the gas-phase reaction V(iPr)4 → V(iPr)3 + iPr by a collision-limit estimate on r²SCAN-D4//PBE0-D3(BJ) (remark: not checked against measurements) => log10 of an upper bound on the high-pressure rate constant in s⁻¹ at 200 °C 0.0, log10 of an upper bound on the high-pressure rate constant in s⁻¹ at 300 °C 3.5, log10 of an upper bound on the high-pressure rate constant in s⁻¹ at 400 °C 5.9
gas-phase reaction MoMeF5 → MoF5 + Me by a collision-limit estimate on ωB97M-V//PBE0-D3(BJ) (remark: not checked against measurements) => log10 of an upper bound on the high-pressure rate constant in s⁻¹ at 200 °C 8.1, log10 of an upper bound on the high-pressure rate constant in s⁻¹ at 300 °C 10.0, log10 of an upper bound on the high-pressure rate constant in s⁻¹ at 400 °C 11.3
gas-phase reaction TiEt(OMe)3 → Ti(OMe)3 + Et by a collision-limit estimate on PBE0-D3(BJ) (remark: not checked against measurements) => log10 of an upper bound on the high-pressure rate constant in s⁻¹ at 200 °C -2.2, log10 of an upper bound on the high-pressure rate constant in s⁻¹ at 300 °C 1.9, log10 of an upper bound on the high-pressure rate constant in s⁻¹ at 400 °C 4.7
the gas-phase reaction TaF4(NEtMe) → TaF3(NEtMe) + F by a collision-limit estimate on PBE0-D3(BJ) (remark: not checked against measurements) => log10 of an upper bound on the high-pressure rate constant in s⁻¹ at 200 °C -45.8, log10 of an upper bound on the high-pressure rate constant in s⁻¹ at 300 °C -34.8, log10 of an upper bound on the high-pressure rate constant in s⁻¹ at 400 °C -27.1